Calculated properties

Ge dangling bond (backed by three Si) with added OH near the interface of SiO2 on relaxed Si0.75Ge0.25(001), within Si0.75Ge0.25, 0.6 Å from interface no. 2 by hybrid DFT (HSE06) (remark: one site in one model; the site was built around H, so may be tight; a lower structure may be missing; the passivant doesn't stay bonded at the defect; the defect moves or rebonds away from this site; its rebonding leaves an atom further out short of a bond; its depth differs with its charge; not checked against measurements) => binding energy (positive if bound) relative to a free OH radical, charge -1 before and after 2.16 eV